DFT results

amorphous SiO₂ with 4.1 OH/nm², reaction O-[C3H9Si]* + Hf(OtBu)4 → O-Hf(OtBu)3* + [C3H9Si]OtBu (Hf(OtBu)4 = tetrakis(tert-butoxo)hafnium) at a full inhibitor layer of (dimethylamino)trimethylsilane (bound by SiMe3(NMe2) + H* → SiC3H9* + C2H7N; 2.8 per nm²), 1.45 nm² of surface per supercell
functional: r2SCAN+rVV10
remark: not checked against measurements; one patch of a glass that a learned potential made; the slab has a lower form
apparent activation energy relative to the separated reactants: 1.95 eV
activation barrier relative to the adsorbed state: 2.77 eV
ΔE_rxn (separated reactants → adsorbed products): 1.63 eV
reaction energy from the separated reactants to the separated products: -0.23 eV

clean (110) facet of W, reaction HfCl4 → HfCl3* + Cl* at a full inhibitor layer of methanesulfonic acid (bound by MeSO3H → CH3SO3* + ½ H2; 6.1 per nm²), less one molecule per cell,, 1.48 nm² of surface per supercell
functional: rev-vdW-DF2//r2SCAN+rVV10
remark: not checked against measurements; from a constrained structure, not a true saddle; the inhibitors move aside, over an unknown barrier; the top may be a constrained point on the way into the layer
apparent activation energy relative to the separated reactants: -0.31 eV
ΔE‡ shift of the TS level by the inhibitor (inhibited − uninhibited, best site on each): 2.31 eV

OH- and NH-terminated β-Si₃N₄(0001) (6.0 OH/nm², 6.0 NH/nm²), reaction O-H* + HfCl4 → O-HfCl3* + HCl at a full inhibitor layer of (dimethylamino)trimethylsilane (bound by SiMe3(NMe2) + H* → SiC3H9* + C2H7N; 2.0 per nm²), less one molecule per cell,, 1.50 nm² of surface per supercell
functional: optB88-vdW//r2SCAN+rVV10
remark: not checked against measurements; from a constrained structure, not a true saddle; the slab has a lower form
apparent activation energy relative to the separated reactants: -0.46 eV
activation barrier relative to the adsorbed state: 1.44 eV
ΔE‡ shift of the TS level by the inhibitor (inhibited − uninhibited, best site on each): -0.53 eV

amorphous HfO2 with 6.7 OH per nm², reaction O-H* + HfCl4 → O-HfCl3* + HCl at a full inhibitor layer of HCOOH (bound by HCOOH + OH* → CHO2* + H2O; 6.7 per nm²), less one molecule per cell,, 1.19 nm² cell
functional: ωB97M-V//r2SCAN+rVV10
remark: not checked against measurements; from a constrained structure, not a true saddle; one patch of a glass that a learned potential made
apparent activation energy relative to the separated reactants: 0.81 eV
activation barrier relative to the adsorbed state: 2.19 eV
ΔE‡ shift of the TS level by the inhibitor (inhibited − uninhibited, best site on each): 2.42 eV

m-ZrO₂(1̄11) hydroxylated with 4.5 bridging OH nm⁻², reaction O-H* + MoCp2H2 → O-MoH(C5H5)2* + H2 (MoCp2H2 = bis(cyclopentadienyl)dihydridomolybdenum), 1.33 nm² of surface per supercell
functional: optB88-vdW//r2SCAN+rVV10
remark: r2SCAN+rVV10 missed its lab check on barriers
apparent activation energy relative to the separated reactants: 0.74 eV

clean (0001) facet of Ru, reaction Ti(NMe2)4 → C8H23N4Ti* + H* (by C-H scission; Ti(NMe2)4 = tetrakis(dimethylamido)titanium) at a full inhibitor layer of butanethiol (bound by BuSH → C4H9S* + ½ H2; 5.7 per nm²), less one molecule per cell,, 1.57 nm² of surface per supercell
functional: r2SCAN+rVV10
remark: not checked against measurements; an unconfirmed saddle
apparent activation energy relative to the separated reactants: 1.56 eV
activation barrier relative to the adsorbed state: 2.20 eV
ΔE‡ shift of the TS level by the inhibitor (inhibited − uninhibited, best site on each): 4.91 eV

organosilicate glass (SiCOH) with 25% of the bridging O atoms replaced by CH₂ (Si₃₂C₁₆O₄₈H₃₂ supercell), reaction Si-O + H2 → Si-H + H-O of one molecule with one Si-O bond, one typical bond, r = 1.62 Å, θ(Si–O–Si) = 138°, nearest neighbors of attacked Si: 3 O and 1 C, of leaving O: 2 Si
functional: r2SCAN+rVV10
remark: barely checked against measurements; the glass is a bond-switching model; probably about 0.2 eV too low, to judge by coupled cluster on molecules
energy of the activated complex relative to the free gas and the bare glass: 2.88 eV
ΔE‡ relative to the molecule's lowest minimum beside the bond: 2.90 eV

amorphous Si₃₆N₂₂C₂₈H₅₄ (SiCN:H, [H] = 39 at.%), reaction Si-H + HCl → Si-Cl + H2 of one molecule with one Si-H bond, H bound to 1 Si is displaced from Si with 2 H and 2 C ligands, at a single representative 1.49 Å bond
functional: PBE0-D3(BJ) on r2SCAN+rVV10 geometries
remark: barely checked against measurements; the glass is a bond-switching model; probably about 0.2 eV too low, to judge by coupled cluster on molecules
energy of the activated complex relative to the free gas and the bare glass: 0.92 eV
ΔE‡ relative to the molecule's lowest minimum beside the bond: 1.53 eV

amorphous Al₂O₃ with 7.2 OH/nm², reaction O-H* + MoO2Cl2 → O-MoO2Cl* + HCl at a full inhibitor layer of CF3C2H4SH (bound by CF3C2H4SH + OH* → C3H4SF3* + H2O; 2.7 per nm²), 1.11 nm² of surface per supercell
functional: r2SCAN+rVV10
remark: not checked against measurements; an unconfirmed saddle; one patch of a glass that a learned potential made; the slab has a lower form
apparent activation energy relative to the separated reactants: -0.10 eV
activation barrier relative to the adsorbed state: 1.23 eV

TiN(111) with a full monolayer of O at the next-layer N lattice sites and 1/3 ML H bonded to O, reaction O-H* + MoO2Br2 → O-MoOBr2(OH)*, 0.93 nm² of surface per supercell
functional: optB88-vdW//r2SCAN+rVV10
remark: r2SCAN+rVV10 missed its lab check on barriers
apparent activation energy relative to the separated reactants: -1.08 eV

a-WO₃ with 4.1 OH/nm² (W native oxide model), reaction O-H* + Ru(tmm)(CO)3 → O-Ru(CO)3(tmm·H)* (Ru(tmm)(CO)3 = tricarbonyl(trimethylenemethane)ruthenium) at a full inhibitor layer of acetic acid (bound by AcOH + OH* → C2H3O2* + H2O; 3.4 per nm²), less one molecule per cell,, 1.46 nm² of surface per supercell
functional: HSE06-D3(BJ)//r2SCAN+rVV10
remark: not checked against measurements; from a constrained structure, not a true saddle; one patch of a glass that a learned potential made
apparent activation energy relative to the separated reactants: 0.22 eV
activation barrier relative to the adsorbed state: 1.12 eV
ΔE‡ shift of the TS level by the inhibitor (inhibited − uninhibited, best site on each): 0.04 eV

Si₄₄N₆₂H₂₆ model of a-SiN:H with 20% hydrogen content, reaction Si-N + H2 → Si-H + H-N of one molecule with one Si-N bond, one bond chosen as representative, 1.8 Å long, coordination 4 N at the attacked Si and 3 Si at the leaving N, angles to the bond at that N 113° and 140°
functional: r2SCAN+rVV10
remark: barely checked against measurements; the glass is a bond-switching model; probably about 0.2 eV too low, to judge by coupled cluster on molecules
energy of the activated complex relative to the free gas and the bare glass: 2.47 eV
ΔE‡ relative to the molecule's lowest minimum beside the bond: 2.41 eV

amorphous InGaZnO₄ with 6.9 OH/nm², reaction O-[C3H9Si]* + HfCl4 → O-HfCl3* + [C3H9Si]Cl at a full inhibitor layer of (dimethylamino)trimethylsilane (bound by SiMe3(NMe2) + H* → SiC3H9* + C2H7N; 3.4 per nm²), less one molecule per cell,, 1.16 nm² of surface per supercell
functional: ωB97M-V//r2SCAN+rVV10
remark: not checked against measurements; one patch of a glass that a learned potential made; the slab has a lower form
apparent activation energy relative to the separated reactants: 0.35 eV
activation barrier relative to the adsorbed state: 0.91 eV
ΔE_rxn (separated reactants → adsorbed products): -1.18 eV

clean (110) facet of Mo, reaction [CH3O3S]* + Mo(CO)6 → [CH3O3S]Mo(CO)5* + CO at a full inhibitor layer of methanesulfonic acid (bound by MeSO3H → CH3SO3* + ½ H2; 5.9 per nm²), less one molecule per cell,, 1.54 nm² of surface per supercell
functional: r2SCAN+rVV10
remark: not checked against measurements; the reference layer relaxed to a lower form
apparent activation energy relative to the separated reactants: 0.71 eV
activation barrier relative to the adsorbed state: 1.18 eV
ΔE_rxn (separated reactants → adsorbed products): 0.28 eV
reaction energy from the separated reactants to the separated products: 0.43 eV

clean (111) facet of Cu, reaction AlMe3 → AlMe2* + Me* (AlMe3 = trimethylaluminium) at a full inhibitor layer of butanethiol (bound by BuSH → C4H9S* + ½ H2; 6.1 per nm²), less one molecule per cell,, 1.48 nm² of surface per supercell
functional: r2SCAN+rVV10
remark: not checked against measurements; from a constrained structure, not a true saddle; the top may be a constrained point on the way into the layer
apparent activation energy relative to the separated reactants: -0.15 eV
activation barrier relative to the adsorbed state: 0.40 eV
ΔE‡ shift of the TS level by the inhibitor (inhibited − uninhibited, best site on each): 0.77 eV